Calculated properties

PdPtBr4 (space group P4_2/m) | r²SCAN+rVV10 | V/N: 27.9 A^3/atom
Ba5In2Sb (space group I4/mcm) | r²SCAN+rVV10 | V/N: 42.0 A^3/atom
PbBiO2F (space group P4/nmm) | DFT (r2SCAN) | formation energy: -1.59 eV atom⁻¹
colquiriite-type LiCaFeF6 | DFT (r2SCAN) (remark: the magnetic order is undecided) | net magnetic moment μ: 0.00 μB/atom
WFeB (space group P-62m), no spin | DFT-PBE | V/N: 10.4 A^3/atom
Hf3SnCS5 (space group P21/m) | the learned potential PET-MAD, at its own relaxed structure and not DFT's | MLIP-relaxed volume: 21.76 A^3/atom | MLIP formation energy (MLIP-relaxed structures): -1.287 eV atom⁻¹ | ML-potential decomposition energy (negative if stable, all structures relaxed with the same potential): 174 meV/atom
U5Ni3C (space group Ama2) | DFT (r2SCAN) | maximum local moment m_max: 1.94 Bohr magnetons | magnitude of the spin polarization at the Fermi level: 48 %
NbCoGe (space group Pnma) | DFT-PBE | V/N: 14.2 A^3/atom